Task: estimate the rev-vdW-DF2 result for atomic Si on the N-terminated ε-TaN(10-11) surface (1.2 Si atoms/nm², most stable site).
Answer: Si vibrational frequency (lowest of three modes, frozen lattice) 167 cm⁻¹, Si local vibrational mode (LVM) frequency, middle of three, host frozen 224 cm⁻¹ and highest of the three Si normal-mode frequencies in a rigid host 290 cm⁻¹